DFT results

When Sb2Ga2P3Cl3 in Pmm2 is calculated with SevenNet-l3i5 (machine-learned potential), the minimum optical phonon frequency ω_min at the Γ point (imaginary modes negative) is -139.2 1/cm.
We ran PET-OMat-S (machine-learned potential) on MnFePt6 in Fm-3m (remark: not the ground state) and found that its minimum optical phonon frequency ω_min at the Γ point (imaginary modes negative) is 60.16 1/cm.
We ran DFT (PBE) on Pb4Se3S in Pm-3m and found that its minimum optical phonon frequency ω_min at the Γ point (imaginary modes negative) is -52.39 1/cm.
We ran LAK on Mg3Ag2Te4 in P-43m and found that its minimum optical phonon frequency ω_min at the Γ point (imaginary modes negative) is 58.03 1/cm.
When BaMg2P2 in P-3m1 (in the BaCd2P2 lattice) is calculated with DFT (PBEsol), the minimum optical phonon frequency ω_min at the Γ point (imaginary modes negative) is 107.0 1/cm.
When ordered Zn0.5Hg0.5Se in P-4m2 is calculated with PET-OMAD-S (machine-learned potential), the minimum optical phonon frequency ω_min at the Γ point (imaginary modes negative) is 34.47 1/cm.
When CaLa2ZrO6 in P2_1/c is calculated with SevenNet-0+D3(BJ) (machine-learned potential), the minimum optical phonon frequency ω_min at the Γ point (imaginary modes negative) is 17.44 1/cm.
We ran PET-OMat-S (machine-learned potential) on La2Co2I in P-6m2 and found that its minimum optical phonon frequency ω_min at the Γ point (imaginary modes negative) is 52.55 1/cm.
We ran Tersoff (force field) on hexagonal-diamond germanium (ε_[11-20] = -0.5%, uniaxial) and found that its minimum optical phonon frequency ω_min at the Γ point (imaginary modes negative) is 111.2 1/cm.
We ran DFT (PBEsol) on Be4CdS5 in I-4m2 and found that its minimum optical phonon frequency ω_min at the Γ point (imaginary modes negative) is 63.82 1/cm.
We ran MACE-MPA-0 (machine-learned potential) on a sheet of Ga2TeSe (+1% biaxial strain in its plane) and found that its minimum optical phonon frequency ω_min at the Γ point (imaginary modes negative) is 47.33 1/cm.
When a sheet of SnPtSe4 (in-plane uniaxial ε = +2.4%, ⊥ shortest lattice translation) is calculated with PET-OMAD-S+D3(BJ) (machine-learned potential), the minimum optical phonon frequency ω_min at the Γ point (imaginary modes negative) is 74.48 1/cm.